4H-silicon carbide, hydrogen in an interstitial position, 4H, q = -1, n_def = 1×10²⁰ cm⁻³, without phonon-carrier scattering, isotropic average by r²SCAN + T-matrix and Boltzmann transport (remark: this method missed its lab check on dopants that give free carriers; the defect's scattering is probably a little low) -> lattice thermal conductivity κL at 300 K for a boundary mean free path of 20 nm 26.7 W/mK, lattice thermal conductivity κL at 300 K for a boundary mean free path of 100 nm 62.2 W/mK, lattice thermal conductivity κL at 300 K for a boundary mean free path of 1000 nm 132 W/mK
pristine (0001) facet of α-phase Al2O3, F atom (bonded to Al of the surface; one of 3 alike) of reacted NF3 (split into NO (with O from the slab, with no bond to the surface) and 3 × F (on Al)), θ = 0.73 nm⁻² by r²SCAN ΔSCF on r²SCAN+rVV10 geometries (remark: its lab check passed, but had no case like this; other products may be lower) -> F 1s binding energy (referenced to the vacuum level of the adsorbate-free surface, calibrated to one measured line) 689.37 eV